Calculated properties

r²SCAN run on YThCrCoSi4 (011) surface (Pmmn, No. 59) finished: surface energy = 1.57 J/m²
r²SCAN run on wurtsalt ZnZrN2 (01-11) surface (remark: may be polar) finished: surface energy = 1.62 J/m²
r²SCAN run on Cs4SiTe4 (110) surface (P-43m, No. 215) finished: surface energy = 0.08 J/m²
r²SCAN run on CoNiB (Pnma), (001) surface finished: surface energy = 2.46 J/m²
r²SCAN run on ZnGaF3 (11-20) surface (R-3c, No. 167) finished: surface energy = 0.07 J/m²
r²SCAN run on TaMnAl (100) surface (Cmcm, No. 63) finished: surface energy = 2.27 J/m²
PBEsol run on Hf3Co2Pd13Sn2 (110) surface (C2/m, No. 12) finished: surface energy = 1.87 J/m²
r²SCAN run on Tl2RaGeTe4 (P-421c), (211) surface finished: surface energy = 0.28 J/m²
r²SCAN run on Au3Ga5Al (10-12) surface (P3m1, No. 156) finished: surface energy = 0.87 J/m²
r²SCAN run on Mn2CoAl (310) surface (P42/mnm, No. 136) finished: surface energy = 2.19 J/m²
r²SCAN run on Zn5Cr2N7 (Cc), (001) surface finished: surface energy = 1.41 J/m²
r2SCAN+rVV10 run on Y2HgS4 (114) surface (I-4m2, No. 119) finished: surface energy = 0.69 J/m²